DFT results

Compound & Space group & System & Theory & Result \\
\hline
Cs$_2$ZnSeSO$_6$ & R-3m & (0001) biaxial strain, ε = -0.5% & DFT (PBEsol) & E$_{strained}$ − E$_{unstrained}$ 0.428 meV atom⁻¹; average in-plane normal stress (+ tensile, − compressive) -0.701 GPa \\
HfNb$_2$VC$_4$ & R3m & (0001) biaxial strain, ε = +1% & LAK & theoretical VBM–CBM gap 0.0 eV \\